Simulation summary

Task: estimate the GGA-PBEsol result for DyCu₂Ga₂ (space group No. 139) (fixed DyCu₂Si₂ cell).
Answer: net spin moment 0.98 μB/atom

Q: What does LDA give for PuSn₃ (space group No. 221) (remark: not the ground state)?
A: The net spin moment is 1.34 μB/atom.